Task: estimate the r²SCAN result for Ba2Fe2O5 (barium iron oxide) (space group No. 51).
Answer: density 5.88 g cm⁻³ and atomisation energy per atom 5.38 eV per atom